| crystal | system | functional | remark | A_iso(⁶⁹Ga) [MHz] | axial hyperfine coupling constant b of ⁶⁹Ga (with A∥ = a + 2b) [MHz] |
|---|---|---|---|---|---|
| wurtzite gallium nitride | gallium-site lithium (Li_Ga), charge -1, spin 1/2, about C3v symmetry, nucleus: Ga with 4 N at 1.88 to 1.97 Å, 3.87 Å from the atom with the most spin, mean of 6 alike | DFT-HSE06 | the isotropic part lacks core polarization | -3.98 | 0.30 |